vapor-phase conversion of AlH(CH3)2 and SiH2Cl2 into Al(CH3)2Cl and SiH3Cl by exchange of ligands by transition-state theory with Eckart tunneling on PBE0-D3(BJ)//ωB97X-D3(BJ) (remark: not checked against measurements; overstated, as the saddle lies below the reactants) → decadic logarithm of the reaction rate constant in cm³ per molecule per second at 100 °C in the high-pressure limit -12.7, decadic logarithm of the reaction rate constant in cm³ per molecule per second at 200 °C in the high-pressure limit -13.1, decadic logarithm of the reaction rate constant in cm³ per molecule per second at 300 °C in the high-pressure limit -13.3, decadic logarithm of the reaction rate constant in cm³ per molecule per second at 400 °C in the high-pressure limit -13.5
the gas-phase protolysis TaBr5 + HI → TaBr4I + HBr by transition-state theory with Eckart tunneling on r2SCAN-D4//ωB97X-D3(BJ) (remark: the same calculation in ωB97M-V missed its lab check on rates) → decadic logarithm of the reaction rate constant in cm³ per molecule per second at 100 °C in the high-pressure limit -15.8, decadic logarithm of the reaction rate constant in cm³ per molecule per second at 200 °C in the high-pressure limit -15.3, decadic logarithm of the reaction rate constant in cm³ per molecule per second at 300 °C in the high-pressure limit -14.9, decadic logarithm of the reaction rate constant in cm³ per molecule per second at 400 °C in the high-pressure limit -14.6
gas-phase oxygen transfer Ru(C2H5)Cp(CO) + N2O → RuO(C2H5)Cp(CO) + N2 by transition-state theory with Eckart tunneling on ωB97M-V//ωB97X-D3(BJ) (remark: this method missed its lab check on rates; needs a change of spin, so may be far slower) → log10 of the high-pressure-limit rate constant (cm³ molecule⁻¹ s⁻¹) for the singlet pathway at 100 °C -31.3, log10 of the high-pressure-limit rate constant (cm³ molecule⁻¹ s⁻¹) for the singlet pathway at 200 °C -27.5, log10 of the high-pressure-limit rate constant (cm³ molecule⁻¹ s⁻¹) for the singlet pathway at 300 °C -25.0, log10 of the high-pressure-limit rate constant (cm³ molecule⁻¹ s⁻¹) for the singlet pathway at 400 °C -23.2
protonolysis reaction GeCl4(g) + CH3OH(g) → GeCl3OCH3(g) + HCl(g) by transition-state theory with Eckart tunneling on PW6B95-D3(BJ)//ωB97X-D3(BJ) (remark: the same calculation in ωB97M-V missed its lab check on rates) → decadic logarithm of the reaction rate constant in cm³ per molecule per second at 100 °C in the high-pressure limit -24.3, decadic logarithm of the reaction rate constant in cm³ per molecule per second at 200 °C in the high-pressure limit -22.1, decadic logarithm of the reaction rate constant in cm³ per molecule per second at 300 °C in the high-pressure limit -20.7, decadic logarithm of the reaction rate constant in cm³ per molecule per second at 400 °C in the high-pressure limit -19.6